Calculations on Co4NiRh [P-6] (double counting: fixed, bands: r2scan, kelvin: 600) with r2SCAN+DMFT at 600 K with a fixed double counting, paramagnetic yield a paramagnet's gap by DMFT of 0.0 eV, a paramagnet's largest lasting local moment along one axis by DMFT of 0.70 μB and a largest instantaneous local moment along one axis by DMFT of 1.60 μB.
Calculations on ScTi3Sb4 [R3] with r2SCAN+rVV10 (remark: the magnetic order is undecided) yield a magnetic moment of 0.00 μB per atom.
Calculations on Mn4BeGaB4 [Pmmm] with r2SCAN yield a magnetic moment of 0.00 μB per atom.
Calculations on MgBeSe2 [Pmn21] with r2SCAN+rVV10 yield a magnetic moment of 0.00 μB per atom.
With r2SCAN, we obtain for CoNi [P-3m1] a shear modulus of 107 GPa and a Young's modulus of 276 GPa. As measured, CoNi (fcc, Fm-3m) has a shear modulus of 69.6 GPa and a Young's modulus of 183.4 GPa (tensile test).
With r2SCAN, we obtain for the (10-1) surface of CoGe [P21/c] a surface energy of 1.27 J/m².
Calculations on Li3FeN2 [I-42d] with HSE06 yield a theoretical least direct gap of 3.22 eV.
Calculations on WOSe [P312] with r2SCAN+rVV10 yield a volume of 16.1 Å³ per atom.
Calculations on Tm3B49C7 [P1] with r2SCAN (remark: 4f levels left out) yield a theoretical band gap of 0.99 eV.
With r2SCAN, we obtain for TiV5Ga2 [R3m] a density of 6.39 g/cm³, an energy above competing phases of 38 meV/atom, a cohesive energy of 4.47 eV/atom and a states at Fermi level of 0.42 per eV per atom.
With HSE06, we obtain for Fe3InO6 [Pc] a theoretical band gap of 3.48 eV.
With HSE06, we obtain for HgAs2O6 [P-31m] a bulk modulus in HSE06 of 148 GPa, a shear modulus in HSE06 of 45 GPa and a Young's modulus in HSE06 of 121 GPa.
Calculations on Au3IrOF4 [P-1] with r2SCAN+rVV10 yield a density of 11.13 g/cm³, an energy above competing phases of 43 meV/atom, a cohesive energy of 3.76 eV/atom and a states at Fermi level of 0.24 per eV per atom.
Calculations on ordered Mg0.25Cd0.5Zn0.25Te [I-4] with HSE06 yield a theoretical least direct gap of 2.08 eV.
With r2SCAN+rVV10, we obtain for BaIrGa [P4/nmm] a bulk modulus of 35 GPa.
Calculations on La4CuP4O [Cm] with r2SCAN+rVV10 yield a formation energy of -1.86 eV per atom.
With r2SCAN+U, we obtain for Mn3SiO8 [Pmc21] a largest atomic moment of 2.59 μB, a magnetisation of 0.00 T and a lead of parallel spins over the best other order of -19 meV per magnetic atom.
With r2SCAN+U, we obtain for Fe2TiO5 [C2/c] (remark: not an altermagnet) a spin polarisation of a current along its best direction of 0.00 %, a largest altermagnetic splitting of 0.00 eV and a mean altermagnetic splitting of 0.000 eV.
With r2SCAN, we obtain for Ca2WAl [Cmcm] a density of 4.11 g/cm³, an energy above competing phases of 86 meV/atom, a cohesive energy of 4.01 eV/atom and a states at Fermi level of 0.71 per eV per atom.
Calculations on TaFe2As3 [P-6m2] with r2SCAN+rVV10 yield a density of 9.10 g/cm³, an energy above competing phases of 83 meV/atom, a cohesive energy of 4.81 eV/atom and a states at Fermi level of 0.31 per eV per atom.
Calculations on AgCuRhTiO4 [Pm] with r2SCAN+U (remark: the magnetic order is undecided) yield a magnetic moment of 0.01 μB per atom.
Calculations on LiScO2 [I41/amd] with r2SCAN yield a volume of 10.1 Å³ per atom.
Calculations on CuSc2O4 [P4/mmm] with r2SCAN yield a magnetic moment of 0.00 μB per atom.
With r2SCAN, we obtain for YbBO3 [R-3c] a density of 6.75 g/cm³, an energy above competing phases of 35 meV/atom and a cohesive energy of 6.46 eV/atom.
Calculations on AlVBO4 [Pnma] (double counting: following, bands: pbesol, kelvin: 600) with PBEsol+DMFT at 600 K yield a magnetic ions' share of the states at the poorer edge of the gap by DMFT, taken as 0 if there is no gap or a wide band sets it of 85 %.
Calculations on Lu2SnO4 [P212121] with r2SCAN+rVV10 yield a density of 8.82 g/cm³, an energy above competing phases of 144 meV/atom and a cohesive energy of 6.52 eV/atom.
With r2SCAN, we obtain for Sr5Sn2Ge [Fmmm] a theoretical band gap of 0.00 eV.
Calculations on tapiolite FeTa2O6 with r2SCAN+U+rVV10 yield a largest atomic moment of 3.48 μB, a magnetisation of 0.00 T and a lead of parallel spins over the best other order of -3 meV per magnetic atom. Experimentally, it has an ordered moment of 4.08 μB (for Fe).
With r2SCAN+U, we obtain for Ca3Cu8O11 [P2/m] a magnetic moment of 0.00 μB per atom.
With r2SCAN, we obtain for Pd4SnH2 [C2] a magnetic moment of 0.00 μB per atom.
Calculations on TlGaO3 [R-3] with HSE06 yield a theoretical least direct gap of 1.77 eV.
Calculations on MgNi3Mn2O8 [Imm2] with r2SCAN+U yield a magnetic moment of 0.00 μB per atom.